DFT results

Compound & Space group & lab value & Method & Result \\
\hline
Sr2ZrGeO6 & R32 & - & r2SCAN meta-GGA & volumetric mass density 5.77 g/cm3; formation energy ΔE_cp relative to the most competing phases 42 meV atom⁻¹; cohesive energy of the solid 6.03 eV atom⁻¹ \\
NdFe4Sb12 & Im-3 & - & r2SCAN meta-GGA & volumetric mass density 7.86 g/cm3; formation energy ΔE_cp relative to the most competing phases 62 meV atom⁻¹; D(E_F) 0.21 per eV per atom \\
CaCuGe2O6 & C2/c & - & r2SCAN meta-GGA & volumetric mass density 4.79 g/cm3; formation energy ΔE_cp relative to the most competing phases 47 meV atom⁻¹; cohesive energy of the solid 5.01 eV atom⁻¹ \\
Zr₄Cu₃ & R3̄m & - & r2SCAN meta-GGA & volumetric mass density 7.24 g/cm3; formation energy ΔE_cp relative to the most competing phases 117 meV atom⁻¹; cohesive energy of the solid 4.95 eV atom⁻¹; D(E_F) 0.91 per eV per atom \\
SrAgSF & P4bm & - & r2SCAN+rVV10 & volumetric mass density 5.50 g/cm3; cohesive energy of the solid 4.57 eV atom⁻¹ \\
IrMoO₄ & P2₁ & - & r2SCAN meta-GGA & volumetric mass density 8.92 g/cm3; formation energy ΔE_cp relative to the most competing phases 123 meV atom⁻¹; cohesive energy of the solid 5.52 eV atom⁻¹ \\
RbCaO₃(O₂)₂ & Pm & - & r2SCAN meta-GGA & volumetric mass density 3.01 g/cm3; formation energy ΔE_cp relative to the most competing phases 84 meV atom⁻¹; cohesive energy of the solid 3.48 eV atom⁻¹ \\
NaGaSi₂O₆ & P4̄ & - & r2SCAN meta-GGA & volumetric mass density 2.81 g/cm3; formation energy ΔE_cp relative to the most competing phases 81 meV atom⁻¹; cohesive energy of the solid 5.64 eV atom⁻¹ \\
Zr₆Al₇B₁₆ & P3̄m1 & - & r2SCAN meta-GGA & volumetric mass density 4.65 g/cm3; formation energy ΔE_cp relative to the most competing phases 75 meV atom⁻¹; cohesive energy of the solid 6.06 eV atom⁻¹; D(E_F) 0.18 per eV per atom \\
potassium manganate & Fd3̄m & K2MnO4 (Pnma): density 2.8 g/cm³ (296 K) & r2SCAN+U & volumetric mass density 2.90 g/cm3 \\
Hf9Zr4Fe23 & P31m & - & r2SCAN meta-GGA & volumetric mass density 10.05 g/cm3; formation energy ΔE_cp relative to the most competing phases 45 meV atom⁻¹; cohesive energy of the solid 5.39 eV atom⁻¹; D(E_F) 0.55 per eV per atom \\
K2AgI & R-3m & - & r2SCAN+rVV10 & volumetric mass density 3.12 g/cm3; formation energy ΔE_cp relative to the most competing phases 159 meV atom⁻¹; cohesive energy of the solid 2.30 eV atom⁻¹ \\